Formula; Symmetry; Method; Result
GdY3Ni4 intermetallic; Pm; r²SCAN; formation enthalpy -0.4 eV/atom
barium copper aluminum phosphide (BaCuAlP2); Cmme; r²SCAN; calculated VBM–CBM gap 0.4 eV
magnesium hafnium nitride (MgHf5N6); C2/m; HSE; calculated VBM–CBM gap 0.0 eV
Ag3B5O9; P2_12_12_1; r²SCAN; "effective hole mass parallel to b 2.0 m_e; c-axis hole mass m_h,c 7.5 m_e; hole effective mass along the a axis 7.9 m_e"
Sr2Zn5Al3 intermetallic; P-4m2; r²SCAN; "ε′(633 nm) -6.4; imaginary part of the dielectric function at 633 nm 22"
hexagonal close-packed palladium; -; r²SCAN; "σ_abs/V for a small spherical nanoparticle in water at λ = 400–700 nm 15 μm²/μm³; σ_abs/V for a small spherical nanoparticle in water at λ = 700–1350 nm 3.6 μm²/μm³"
K2Cr3Cl2F6; P2_1/c; r2SCAN+U; "nearest-neighbour Cr–F distance 1.98 Å; nearest-neighbour K–F distance 2.58 Å; nearest-neighbour Cr–Cl distance 2.83 Å"
barium rhodium palladium germanide (Ba2RhPdGe); P4/nmm; r²SCAN; "5d-projected local density of states at the Fermi level per eV per barium atom 0.46; 4d-projected local density of states at the Fermi level per eV per rhodium atom 0.36; 4d-projected local density of states at the Fermi level per eV per palladium atom 0.030; 4s-projected local density of states at the Fermi level per eV per germanium atom 0.012; 4p-projected local density of states at the Fermi level per eV per germanium atom 0.24"
Sr4CaSi3; I4/mcm; r²SCAN; formation enthalpy -0.5 eV/atom
Zr7In3 intermetallic; C2/m; r²SCAN; "stiffness coefficient c44 62.0 GPa; stiffness coefficient c55 27.0 GPa; stiffness coefficient c66 60.0 GPa; stiffness coefficient c15 15.0 GPa; stiffness coefficient c25 -2.3 GPa; stiffness coefficient c35 -12.9 GPa"
lanthanum palladium antimonide (LaPdSb); P6_3/mmc; r2SCAN+rVV10; "5d-projected local density of states at the Fermi level per eV per lanthanum atom 0.38; 4f-projected local density of states at the Fermi level per eV per lanthanum atom 0.021; 4d-projected local density of states at the Fermi level per eV per palladium atom 0.046; 5s-projected local density of states at the Fermi level per eV per antimony atom 0.002; 5p-projected local density of states at the Fermi level per eV per antimony atom 0.037"
Ca2In5Sn5 intermetallic; P-1; r²SCAN; "unscreened free-carrier plasma energy ħω_p 4.90 eV; lowest principal unscreened plasma frequency 4.13 eV; energy of the lowest-lying plasmon 12.17 eV; LSPR quality factor −ε′/ε″ (λ = 633 nm) 0.95; fraction of incident sunlight absorbed by an opaque specimen 22 %; visible light transmission (VLT) through a 10 nm film 18 %"
scandium magnesium oxide (Sc2MgO); R-3m; r²SCAN; "principal EFG component V_zz at the Sc site 2.04 ×10²¹ V/m²; η_Q(Sc) 0.00; Sc quadrupolar coupling constant C_Q (absolute value) 10.9 MHz; highest Sc NQR frequency 2.33 MHz; principal EFG component V_zz at the Mg site -2.02 ×10²¹ V/m²; η_Q(Mg) 0.00"
iron vanadium selenide (FeVSe2); P-4m2; r2SCAN+rVV10; "ε_2^inter(0.5 eV) 7.8; ε_2^inter(0.75 eV) 5.5; ε_2^inter(1 eV) 7.0; ε_2^inter(1.25 eV) 6.5; ε_2^inter(1.5 eV) 8.0; ε_2^inter(2 eV) 5.1"
lithium thallium tin bromide (LiTlSn2Br6); R3; HSE; "calculated lowest direct bandgap 2.37 eV; calculated E_gap with SO coupling 2.20 eV; calculated lowest direct bandgap including spin-orbit interaction 2.23 eV"
Y2CuZn2 intermetallic; C2/m; r²SCAN; cell volume per atom 21 Å³/atom